Computed values

At the r2SCAN level, RbK4AuAs2 in #166 shows a me* of 0.25 m₀.

According to HLE17, wurtzite-stannite copper cadmium germanium sulfide in #31 (uniaxially strained by +1.6% along [001]) has a me* of 0.23 m₀.

At the PBEsol level, Ga4P3F3 in #8 shows a me* of 0.16 m₀.

According to PBEsol, Pb3STe2 in Immm (+3% biaxial strain in the (010) plane) (remark: doubtful) has a me* of 0.14 m₀.

At the rVV10 level, C2H6Br5SeTa in #36 (+1.6% equibiaxial strain in (100), other strain components zero) (remark: doubtful) shows a me* of 4.11 m₀.

At the mBEEF level, carbon dioxide in #136 (at a pressure of 4 GPa) shows a me* of 1.00 m₀.

According to r2SCAN, CuBi3O6 in P2/m (remark: doubtful) has a me* of 3.46 m₀.

According to MGGAC, Sc2Si4O11 in #2 (at a pressure of 3 GPa) has a me* of 1.59 m₀.